When Mn3Fe13 [Amm2, orthorhombic] is calculated with r²SCAN, the mean formation energy of a set of vacancies is 1.61 eV.
When V2WOs [Fm-3m, cubic] is calculated with r²SCAN, the mean formation energy of a set of vacancies is 2.47 eV.
We ran r²SCAN on Mn3Al2Ge [C2/m, monoclinic] and found that its mean formation energy of a set of vacancies is 1.11 eV.
We ran r²SCAN on La3ScAl8 [R3m, rhombohedral] and found that its mean formation energy of a set of vacancies is 1.32 eV.
When La2Ni15Cu2 [R-3m, rhombohedral] is calculated with r²SCAN, the mean formation energy of a set of vacancies is 1.37 eV.
When HoFe4Al8 [I4/mmm, tetragonal] is calculated with r²SCAN, the mean formation energy of a set of vacancies is 1.91 eV.
We ran r²SCAN+rVV10 on CaBi2 [Cmcm, orthorhombic] and found that its mean formation energy of a set of vacancies is 0.75 eV.
When La9Co2In3 [P-3m1] is calculated with r²SCAN, the mean formation energy of a set of vacancies is 1.20 eV.